Calculations on interstitial O in hexagonal La2O3 (P-3m1) (charge +1, spin 1/2, about Ci symmetry, nucleus: La with 7 O at 2.37 to 2.75 Å, 4.11 Å from the atom with the most spin, mean of 2 alike) with r2SCAN on HSE06 geometries (remark: this charge is never the stable one; the isotropic part lacks core polarization) yield an isotropic HFCC for lanthanum-139 of 0.87 MHz and an axial component T of the ¹³⁹La A-tensor (A∥ = a_iso + 2T) of 0.64 MHz.